compound & case & theory & remark & A$_{iso}$(⁶⁹Ga) [MHz] & ⁶⁹Ga anisotropic hyperfine parameter b (A∥ = a + 2b) [MHz] \\
\hline
gallium nitride (GaN) & Si dopant on a N site (SiN), charge 0, spin 1/2, about C1 symmetry, nucleus: Ga with 3 N at 1.95 Å and 1 Si at 2.22 Å, 2.22 Å from the atom with the most spin & PBEsol on HSE06 geometries & the isotropic part lacks core polarization & -51.4 & -1.63 \\